## Ru(0001)-p(2×2)-O (θ = 1/4, hcp sites), surface Ru atom (bonded to 9 Ru, and to O and C of the adsorbate; 1.2 Å below the adsorbate-free surface's top heavy atom; one of 3 alike) beside intact adsorbed tricarbonyl(2,3-dimethylbutadiene)ruthenium, coverage 0.99 × 10¹⁴ cm⁻²
r²SCAN on r²SCAN+rVV10 geometries results
remark: at best metastable, as a reacted form is lower
atoms-in-molecules (AIM) charge on Ru in the ground state: 0.19 e
Ru Bader charge (core-hole state, incl. hole charge): -0.12 e